Simulation summary

HSE06 on r2SCAN geometries predicts that an O atom (bonded to 2 In and 2 Zn at 2.02 to 2.16 Å) in amorphous InGaZnO4 (defect-free, quenched sample 4) (remark: such values missed their lab check; a learned potential made the glass; the sign means little, as η is near 1) has a quadrupole coupling C_Q of ¹⁷O of 1.87 MHz.